OH on am-SiO₂ with a surface Si-CH₃ concentration of 4.1×10¹⁴ cm⁻² (adsorbed as the whole molecule, 0.69 per square nanometre) was studied in r²SCAN+rVV10 (remark: one small patch, and a learned potential made the glass; at best metastable, as a reacted form is lower in r2SCAN+rVV10; a bond of the surface opens), where its deformation energy of the surface equals 5.09 eV, its deformation energy of the adsorbate equals 0.01 eV, its interaction energy of the deformed adsorbate and surface equals -6.52 eV, its nonlocal dispersion term of the adsorption energy equals -0.01 eV, its zero-point energy change on adsorption equals 0.15 eV and its highest harmonic wavenumber of the adsorbate equals 3809 cm-1. CF2 adsorbed on bare α-Al2O3(0001) (coverage 0.73 per nm², intact) was studied in r²SCAN+rVV10 (remark: at best metastable, as a reacted form is lower in r2SCAN+rVV10), where its deformation energy of the surface equals 0.31 eV, its deformation energy of the adsorbate equals 0.02 eV, its interaction energy of the deformed adsorbate and surface equals -1.73 eV, its nonlocal dispersion term of the adsorption energy equals -0.17 eV, its zero-point energy change on adsorption equals 0.09 eV and its highest harmonic wavenumber of the adsorbate equals 1298 cm-1. Within r²SCAN+rVV10, the CF₃COOH adsorption complex on OH-covered amorphous HfO₂, with 6.7 OH groups/nm² (adsorbed as the whole molecule, 0.84 per square nanometre) (remark: one small patch, and a learned potential made the glass; at best metastable, as a reacted form is lower in r2SCAN+rVV10; a bond of the surface opens) is found to have a deformation energy of the surface of 2.35 eV, a deformation energy of the adsorbate of 2.39 eV, an interaction energy of the deformed adsorbate and surface of -6.07 eV and a nonlocal dispersion term of the adsorption energy of -0.38 eV. Within r²SCAN+rVV10, AlHMe2 adsorbed on Si(100)-(2×1), with one H on each dimer atom (adsorbed as the whole molecule, 0.85 per square nanometre) (remark: at best metastable, as a reacted form is lower in r2SCAN+rVV10) is found to have a deformation energy of the surface of 0.02 eV, a deformation energy of the adsorbate of 0.02 eV, an interaction energy of the deformed adsorbate and surface of -0.73 eV and a nonlocal dispersion term of the adsorption energy of -0.31 eV.